Computed values

Calculations on Sc in place of one Ni atom 0.3 Å below the Ni/Si-terminated NiSi(111) surface (axes b < a < c, Sc relaxes off the site) with rev-vdW-DF2 (remark: a host atom moved far off its site) yield a height h of Sc above the top atoms of the bare surface of -0.15 angstrom, an off-centre displacement of the scandium atom of 1.36 angstrom, a Sc–Si nearest-neighbour distance of 2.58 angstrom, a Sc–Ni nearest-neighbour distance of 2.86 angstrom, a QTAIM charge of Sc of 1.38 e and a maximum displacement of the host atoms of 1.28 angstrom.